According to HSE06+rVV10 on r2SCAN+rVV10 geometries, one In atom on free-standing single-layer h-BN with one missing B atom, under 4% biaxial tensile strain (remark: not checked against measurements; leaving the opening costs more) has a cross-layer diffusion barrier starting at the landing site of 0.17 eV. According to ωB97M-V//ωB97X-D3(BJ), the gas-phase dissociation Pt(MeCp)HMe2 → PtHMe2 + MeCp (remark: not checked against measurements) has a dissociation energy at 0 K of 3.36 eV. At the DD-PBE0 on HSE06 geometries level, the (Se_Si + Cl_i) complex in Si (charge 0, spin 1/2, about Cs symmetry, nucleus: Si with 4 Si at 2.35 to 2.37 Å, 5.82 Å from the atom with the most spin, mean of 2 alike) (remark: probably depends on the cell's size; sensitive to the k-mesh) shows a site spin magnetisation (Voronoi-cell integration) of 0.007 electrons. According to HSE06 ΔSCF, an O atom (bonded to 1 Ga at 1.79 Å and 2 Zn at 1.93 to 1.94 Å; 2.5 Å from the defect's centre; 0.5 Å into the amorphous InGa3Zn2O8 from the interface) at an O vacancy with added 2 F (charge 0; 2.4 Å into the amorphous InGa3Zn2O8 from the interface) in a stack of amorphous HfO2 on amorphous InGa3Zn2O8 (remark: atoms' shifts narrowly missed their lab check; one small model of the interface) has a ΔE_B(O 1s) relative to the same atom in the defect-free system of 0.43 eV. According to DFT-HSE06, the (Si_Hf + V_O) complex in HfO4Si [I4_1/amd] (in its lowest form at each charge) (remark: not checked against measurements) has an Ω_rel for q = -1 with E_F at the valence-band maximum of -0.4 Å3 and a relaxation volume in charge state -1 with the Fermi level at the conduction band minimum of -4.3 Å3. According to PBEsol on HSE06 geometries, the (Sn_Si + Cu_i) complex in alpha-quartz O2Si (charge +2, spin 1/2, about C1 symmetry, nucleus: O with 1 Si at 1.67 Å, 1 Cu at 1.87 Å and 1 Sn at 2.00 Å, 1.87 Å from the atom with the most spin) has an isotropic hyperfine parameter a for ¹⁷O of -26.4 MHz, an anisotropic ¹⁷O hyperfine coupling constant b (A∥ = a + 2b) of -15.0 MHz, a ¹⁷O nuclear quadrupole coupling e²Qq/h of 5.67 MHz and a site spin magnetisation (Voronoi-cell integration) of 0.088 electrons. At the HSE06 ΔSCF on r2SCAN+rVV10 geometries level, a C atom (in C11H24HfN3; bonded to H, 2 C and Hf; one of 5 alike) of reacted HfCp(NMe2)3 (turned into C11H24HfN3 (with H from the slab, on O)) on Ge(100)-(2×1), with one OH and one H on each dimer, and every OH on the same side of the row (coverage 0.78 per nm²) (remark: not checked against measurements; other products may be lower) shows a C 1s core-level shift (CLS) referenced to the C atom with H, 2 C and Hf neighbors in an isolated HfCp(NMe2)3 molecule of -0.73 eV. According to harmonic transition-state theory on rev-vdW-DF2, the splitting of surface-bound MoOCl4 into adsorbed MoOCl3 and one chlorine adatom on the silicon-terminated (112) face of tetragonal MoSi2 precovered with 5.6 iodine atoms per square nanometer (1.24 nm² cell) (remark: this method missed its lab check on clean surfaces' barriers; the surface itself rearranges; the layer rearranges into a higher form than its reference, and a lower one may exist; the search may have missed a lower arrangement of the layer; any barrier to entering the layer is left out; may be too fast, as any rise to the separated fragments isn't counted) has a log10 of the reactive uptake coefficient at 300 °C, excluding site blocking by the layer of 0.0. According to rev-vdW-DF2//r2SCAN+rVV10, Cl2 on an initially clean (10-10) surface of AlN (coverage 1.08 per nm², reacted: split into Cl (on Al) and Cl (on N), 1 Cl-Cl bond opened) (remark: not checked against measurements; other products may be lower) has an adsorption energy of the reacted state relative to the gas-phase molecule (negative if exothermic) of -3.46 eV. According to PBEsol on HSE06 geometries, the (F_O + F_O) complex in α-quartz GeO2 (charge -1, spin 1/2, about C1 symmetry, nucleus: Ge with 2 O at 1.82 Å, 1 F at 1.83 Å and 1 Ge at 2.67 Å, with the most spin) (remark: this charge is never the stable one; the isotropic part lacks core polarization) has an isotropic ⁷³Ge hyperfine constant of -581 MHz and an anisotropic ⁷³Ge hyperfine coupling constant b (A∥ = a + 2b) of -7.30 MHz. At the DFT-r2SCAN level, the point defect Re_Si in RhSi [Pnma] shows a net Bader charge of rhenium of 0.38 e, a local magnetic moment on Re of 0 μ_B, a relaxation volume of 6.0 Å3, a minimum Re-Rh distance of 2.43 Å and a minimum Re-Si distance of 2.55 Å. According to HSE06 on r2SCAN geometries, BP (F-43m) with Ge on 1.56% of the P sites (6.7×10²⁰ cm⁻³) (periodic array of neutral dopants, at the undoped r2SCAN lattice, no spin-orbit coupling) (remark: not checked against measurements) has an E_VBM − E_F of the pure host at equal hole concentration with a homogeneous compensating background charge of 0.234 eV.